Q: What does r2SCAN ΔSCF on r2SCAN+rVV10 geometries give for a Si atom (in C7H20NSi, which has no bond to the surface; bonded to 3 C and N) of reacted SiMe3(NEt2) (turned into C7H20NSi (with H from the slab, with no bond to the surface)) on Ru(0001)-(1×1)-H with H in all fcc hollows (adsorption density 0.99 nm⁻²) (remark: its lab check passed, but had no case like this; other products may be lower; the hole is probably overscreened in this small cell; a charge-transfer final state, so the main line may lie higher)?
A: The Si 2p3/2 BE (vs. E_F, one-point calibration to experiment) is 102.64 eV.